Within LAK on r2SCAN geometries, a Zn atom (bonded to 4 O at 1.93 to 2.07 Å) in amorphous InGaZnO4 (defect-free, quenched sample 4) (remark: such values missed their lab check; a learned potential made the glass) is found to have a ⁶⁷Zn C_Q of 17.4 MHz.